Calculated properties

Compound  Case  Functional  Remark  Activation energy from the adsorbed state [eV]  E$_{TS}$ relative to separated reactants [eV]  Activation energy of the reverse reaction starting from the adsorbed products [eV]
SiO$_2$(101) surface (α-cristobalite) bearing 4.9 OH/nm² as single silanols  reaction O-SiHCl2* + H2O → O-SiHCl(OH)* + HCl (co-reactant's ligand exchange; following O-H* + SiHCl3 → O-SiHCl2* + HCl; the grafted Si is bonded to one O of the surface), 1.63 nm² cell  r²SCAN+rVV10  this method missed its lab check on barriers; the saddle covers only part of the step  0.48  -0.19  0.56